First-principles data

crystal & space group & theory & remark & mixing energy relative to Li3N and Li3P in the P6/mmm structure [meV atom⁻¹] \\
\hline
Li9P2N & R-3m & DFT (PBEsol) & doubtful: the cell and its end members may not have kept one structure & 39.03 \\